Calculated properties

r2SCAN on r2SCAN+rVV10 geometries predicts that a surface Hf atom (bonded to 4 O and 3 H, and to B of the adsorbate; 0.8 Å below the adsorbate-free surface's top heavy atom) beside reacted B2H6 (split into BH2 (on Hf and O) and BH4 (on Hf)) on bare, unpassivated (001) surface of the monoclinic polymorph of HfO₂ (0.95 nm⁻² coverage) (remark: the surface is metastable, as it has a lower form; other products may be lower) has a ground-state Bader charge of Hf of 2.49 e and a net Bader charge of the core-ionized hafnium atom, core-hole charge included of 2.61 e. r2SCAN+rVV10 gives a short-circuited RuAl(110)/wurtzite AlN(0001)/RuAl(110) capacitor (8 cation planes thick, CsCl-type RuAl strained to fit the film, abrupt single-domain model, polarized from bottom to top, with one N moved from the film's outermost layer into the electrode at the top interface, one per 83 Å², neutral cell, planes counted from the interface that the polarization points away from) (remark: not checked against measurements; the electrode is strained by up to 6.2%; an electrode reconstructed) an energy shift of the bands in cation layer 7 upon defect formation (E_F set to zero) of -0.34 eV and an energy shift of the bands in cation layer 8 upon defect formation (E_F set to zero) of -0.14 eV. r2SCAN predicts that a Ca substitutional on Zr adjacent to a F substitutional on O in monoclinic zirconium(IV) oxide (P2₁/c) (charge -1, on the O site with 3 Zr at 2.05 to 2.16 Å, atom: Ca with 6 O at 2.20 to 2.39 Å and 1 F at 2.24 Å, part of the defect) has a ground-state Bader charge of Ca of 1.58 e. ωB97X-D3(BJ) gives the transition state for the gas-phase protolysis reaction HfCl₄ + CH₃CH₂OH → Hf(CH₃CH₂O)Cl₃ + HCl (singlet PES) a length of the forming H–Cl bond of 1.40 angstrom and a forming-bond H-Cl Mayer BO of 0.72. optB88-vdW//rev-vdW-DF2 gives O₂* dissociation to 2 O* on Rh(211) + 1.7 hfac/nm² (1.78 nm² cell, hfac: hexafluoroacetylacetonate) (remark: not checked against measurements; the layer has a lower arrangement that the search missed; the search may have missed a lower arrangement of the layer) a ΔE_rxn (species adsorbed separately) of -2.60 eV. r2SCAN predicts that migration of the F interstitial in tantalum diboride (P6/mmm) (remark: not checked against measurements; the real crystal is probably full of vacancies, unlike this ideal one) has a migration barrier for 3D diffusion without ZPE correction of 1.11 eV and a ZPE-corrected migration barrier for 3D diffusion of 1.09 eV. DD-PBE0 on HSE06 geometries predicts that a C substitutional on O adjacent to a Ge substitutional on Al in sapphire (aluminum(III) oxide) (charge 0, spin 1/2, about C1 symmetry, nucleus: O with 1 Ge at 1.89 Å and 3 Al at 1.89 to 1.97 Å, 2.92 Å from the atom with the most spin) has an isotropic ¹⁷O hyperfine constant A_iso of -9.46 MHz, an anisotropic part b of the ¹⁷O hyperfine interaction (A∥ = a_iso + 2b) of -2.88 MHz, a ¹⁷O NQCC of -3.56 MHz and a Voronoi spin population of the atom of 0.016 electrons. PBEsol gives the band of the N-C stretch of CH3 bonded to N (mixed with the N-C stretch of CH2 bonded to C and N; the higher in wavenumber of 2 such; one mode per cell) at the reacting site before the step (O)2Hf(NEtMe)2* + H2O → (O)2Hf(NEtMe)(OH)* + HNEtMe (earlier: Hf(NEtMe)4 binds at O-H and loses NEtMe as HNEtMe, then the grafted group loses NEtMe as HNEtMe to another O-H) on amorphous SiO₂ surface with 4.1 OH groups per nm² (1.5 nm² per periodic cell) (remark: one small patch, and a learned potential made the glass) a mean bond distance of the stretching bonds of 1.445 angstrom.